Simulation summary

r2SCAN meta-GGA predicts that LaF3 (lanthanum fluoride) (space group P6_3/mmc) has a strongest infrared line of 149 cm-1, a strongest infrared line's intensity of 643 km/mol, a total infrared intensity of 1320 km/mol and a highest polar longitudinal frequency of 462 cm-1.

r2SCAN meta-GGA predicts that SnIrSe (tin iridium selenide) (space group P2_1/c) has a strongest infrared line of 168 cm-1, a strongest infrared line's intensity of 252 km/mol, a total infrared intensity of 851 km/mol and a highest polar longitudinal frequency of 258 cm-1.

r2SCAN meta-GGA gives SnGeO4 (space group Cmmm) a strongest infrared line of 418 cm-1, a strongest infrared line's intensity of 1506 km/mol, a total infrared intensity of 4809 km/mol and a highest polar longitudinal frequency of 821 cm-1.

r2SCAN+rVV10 and r2SCAN predicts that InSbSe3 (space group Cmc21) has a strongest infrared line of 140 cm-1, a strongest infrared line's intensity of 454 km/mol, a total infrared intensity of 1716 km/mol and a highest polar longitudinal frequency of 225 cm-1.

r2SCAN meta-GGA predicts that K2SrV4O12 (potassium strontium vanadium oxide) (space group P4/nbm) has a strongest infrared line of 819 cm-1, a strongest infrared line's intensity of 8237 km/mol, a total infrared intensity of 14027 km/mol and a highest polar longitudinal frequency of 1023 cm-1.

r2SCAN meta-GGA predicts that alpha-potassium hydrogen difluoride (space group I4/mcm) has a strongest infrared line of 1368 cm-1, a strongest infrared line's intensity of 2969 km/mol, a total infrared intensity of 4782 km/mol and a highest polar longitudinal frequency of 1700 cm-1.

r2SCAN+U and HSE06 predicts that perovskite KUO3 has a strongest infrared line of 442 cm-1, a strongest infrared line's intensity of 6029 km/mol, a total infrared intensity of 7353 km/mol and a highest polar longitudinal frequency of 743 cm-1.

r2SCAN+U and HSE06 predicts that KUSi2O7 (space group P4/mbm) has a strongest infrared line of 924 cm-1, a strongest infrared line's intensity of 3547 km/mol, a total infrared intensity of 12217 km/mol and a highest polar longitudinal frequency of 1224 cm-1.

r2SCAN+rVV10 and r2SCAN gives In2Ta3Cl9 (indium tantalum chloride) (space group C2/m) a strongest infrared line of 214 cm-1, a strongest infrared line's intensity of 231 km/mol, a total infrared intensity of 1918 km/mol and a highest polar longitudinal frequency of 330 cm-1.

r2SCAN+rVV10 and r2SCAN gives AgHgSI (space group Pmma) a strongest infrared line of 326 cm-1, a strongest infrared line's intensity of 95.4 km/mol, a total infrared intensity of 399 km/mol and a highest polar longitudinal frequency of 344 cm-1.

r2SCAN meta-GGA predicts that MgZn2SeO6 (space group C2/c) has a strongest infrared line of 464 cm-1, a strongest infrared line's intensity of 1115 km/mol, a total infrared intensity of 6116 km/mol and a highest polar longitudinal frequency of 767 cm-1.

r2SCAN+U and HSE06 gives Fe2SiO4 (iron orthosilicate) (space group R-3) a strongest infrared line of 815 cm-1, a strongest infrared line's intensity of 1999 km/mol, a total infrared intensity of 5064 km/mol and a highest polar longitudinal frequency of 959 cm-1.

r2SCAN+rVV10 and r2SCAN predicts that Cs2CuNbSe4 (cesium copper niobium selenide) (space group Fddd) has a strongest infrared line of 321 cm-1, a strongest infrared line's intensity of 304 km/mol, a total infrared intensity of 638 km/mol and a highest polar longitudinal frequency of 337 cm-1.

r2SCAN+U and HSE06 gives Sr2Co(OH)6 (space group P2_1/c) a strongest infrared line of 3635 cm-1, a strongest infrared line's intensity of 732 km/mol, a total infrared intensity of 7001 km/mol and a highest polar longitudinal frequency of 3718 cm-1.

r2SCAN and HSE06 gives Nd2Cu2O5 (neodymium copper oxide) (space group Pbam) a strongest infrared line of 338 cm-1, a strongest infrared line's intensity of 776 km/mol, a total infrared intensity of 6217 km/mol and a highest polar longitudinal frequency of 739 cm-1.

r2SCAN and HSE06 predicts that Na2Cu2TeO6 (space group C2/m) has a strongest infrared line of 428 cm-1, a strongest infrared line's intensity of 1473 km/mol, a total infrared intensity of 4846 km/mol and a highest polar longitudinal frequency of 731 cm-1.

r2SCAN+rVV10 and r2SCAN predicts that As2O3 (arsenic(III) oxide) (space group P2_1) has a strongest infrared line of 612 cm-1, a strongest infrared line's intensity of 720 km/mol, a total infrared intensity of 3913 km/mol and a highest polar longitudinal frequency of 845 cm-1.

r2SCAN+rVV10 and r2SCAN predicts that γ-cesium lead chloride has a strongest infrared line of 111 cm-1, a strongest infrared line's intensity of 289 km/mol, a total infrared intensity of 1308 km/mol and a highest polar longitudinal frequency of 221 cm-1.

r2SCAN meta-GGA predicts that Lu2GeO5 (space group P21/c) has a strongest infrared line of 379 cm-1, a strongest infrared line's intensity of 817 km/mol, a total infrared intensity of 5382 km/mol and a highest polar longitudinal frequency of 858 cm-1.

r2SCAN meta-GGA predicts that RbSr(CO3)F (space group P-6m2) has a strongest infrared line of 1445 cm-1, a strongest infrared line's intensity of 2462 km/mol, a total infrared intensity of 3352 km/mol and a highest polar longitudinal frequency of 1521 cm-1.

r2SCAN meta-GGA gives BaAl2Si2O8 (barium aluminosilicate) (space group P2_1/c) a strongest infrared line of 953 cm-1, a strongest infrared line's intensity of 1204 km/mol, a total infrared intensity of 8586 km/mol and a highest polar longitudinal frequency of 1129 cm-1.

r2SCAN+U and HSE06 gives SnNbMoO6 (space group P42nm) a strongest infrared line of 383 cm-1, a strongest infrared line's intensity of 3624 km/mol, a total infrared intensity of 11456 km/mol and a highest polar longitudinal frequency of 768 cm-1.

r2SCAN+U and HSE06 gives Sm2MnTiO6 (samarium manganese titanium oxide) (space group P2_1/c) a strongest infrared line of 349 cm-1, a strongest infrared line's intensity of 1458 km/mol, a total infrared intensity of 11279 km/mol and a highest polar longitudinal frequency of 681 cm-1.

r2SCAN and HSE06 predicts that Cu2ScO4 (copper scandium oxide) (space group C2/c) has a strongest infrared line of 604 cm-1, a strongest infrared line's intensity of 676 km/mol, a total infrared intensity of 4401 km/mol and a highest polar longitudinal frequency of 709 cm-1.

r2SCAN+rVV10 and r2SCAN predicts that RbTbCdTe3 (space group Cmcm) has a strongest infrared line of 97 cm-1, a strongest infrared line's intensity of 268 km/mol, a total infrared intensity of 754 km/mol and a highest polar longitudinal frequency of 173 cm-1.

r2SCAN+U and HSE06 predicts that BiMnVO5 (bismuth manganese vanadium oxide) (space group P-1) has a strongest infrared line of 743 cm-1, a strongest infrared line's intensity of 1788 km/mol, a total infrared intensity of 7606 km/mol and a highest polar longitudinal frequency of 913 cm-1.

r2SCAN meta-GGA predicts that K2Mg(CO3)2 (space group R-3m) has a strongest infrared line of 1443 cm-1, a strongest infrared line's intensity of 4996 km/mol, a total infrared intensity of 6866 km/mol and a highest polar longitudinal frequency of 1569 cm-1.

PBEsol+U gives Sc3VO6 (scandium vanadium oxide) (space group R-3) a strongest infrared line of 382 cm-1, a strongest infrared line's intensity of 1289 km/mol, a total infrared intensity of 10472 km/mol and a highest polar longitudinal frequency of 718 cm-1.

r2SCAN meta-GGA predicts that Ca5TiN4F2 (space group Amm2) has a strongest infrared line of 522 cm-1, a strongest infrared line's intensity of 1678 km/mol, a total infrared intensity of 10421 km/mol and a highest polar longitudinal frequency of 706 cm-1.

r2SCAN meta-GGA predicts that HfZrRh2Sb2 (hafnium zirconium rhodium antimonide) (space group R3m) has a strongest infrared line of 207 cm-1, a strongest infrared line's intensity of 762 km/mol, a total infrared intensity of 1864 km/mol and a highest polar longitudinal frequency of 243 cm-1.

r2SCAN+rVV10 and r2SCAN gives SrCaZnSbAs (space group Cmc2_1) a strongest infrared line of 179 cm-1, a strongest infrared line's intensity of 320 km/mol, a total infrared intensity of 1260 km/mol and a highest polar longitudinal frequency of 255 cm-1.

r2SCAN+U and HSE06 gives KFeMo2O8 (potassium iron molybdenum oxide) (space group C2/c) a strongest infrared line of 780 cm-1, a strongest infrared line's intensity of 2179 km/mol, a total infrared intensity of 11650 km/mol and a highest polar longitudinal frequency of 981 cm-1.